Calculated properties

DFT (r2SCAN) gives Ti3TaFe2NiIrAs4 (Pmm2) a crystallographic density D$_{x}$ of 8.88 g/cc, a decomposition energy ΔE$_{d}$ (compound minus competing phases) of 41 meV/atom and a cohesive energy of 5.23 eV/atom. DFT (r2SCAN) gives La$_{2}$CuGe$_{3}$ (P-6m2) a modulus of elasticity in shear of 38 GPa and an E of 97 GPa. r²SCAN+U predicts that tristrontium tungstate (Pnma) has a modulus of elasticity in shear of 54 GPa and an E of 137 GPa. Boltzmann equation in r²SCAN+U gives LiFeInWO6 (P1) (temperature: 300) a mean relative phonon linewidth at 300 K (BTE, r2SCAN+U) of 2.91 % and a κ$_{C}$/(κ$_{P}$ + κ$_{C}$) at T = 300 K (r2SCAN+U phonon BTE) of 8.78 %. DFT (r2SCAN) predicts that Be2GeSiN4 (Pmn21) (temperature: 300, grain: 20) has a LTC in the direction of easiest heat flow at 300 K from the phonon Boltzmann equation at the r2SCAN level of 90.95 W/(m K), a mean κ$_{lat}$ at 300 K with no phonon–isotope scattering (r2SCAN phonon BTE) of 93.04 W/(m K), a four-phonon scattering fraction for heat-carrying modes at 300 K from the Boltzmann transport equation with r2SCAN of 1.2 %, a phonon mean free path at 50% cumulative lattice thermal conductivity at 300 K (BTE, r2SCAN) of 259.7 nm, a BTE-calculated LTC along the a axis at 300 K using r2SCAN of 90.95 W/(m K) and a BTE-calculated b-direction phonon thermal conductivity κ$_{ph}$ at 300 K in r2SCAN of 68.30 W/(m K). rev-vdW-DF2 predicts that LiMoOCl2F3 (C2/m) has a V/N of 19.6 A^3/atom. an index that was given by hand predicts that Sr$_{3}$AuSi$_{5}$ (P-62m) (gap: HSE06, wavelength: 365, period: 100, width: 30, height: 150) (remark: with an index that was given by hand) has a polarization contrast ratio of the wire grid at a wavelength of 365 nm of 29.5 dB, a wire-grid pass-axis transmission (365 nm) of 66 %, a n (film, λ = 365 nm) of 2.48 and a film extinction coefficient at 365 nm of 2.65. r²SCAN+U gives beryllium chromite (Pnma) a bulk modulus of 222 GPa.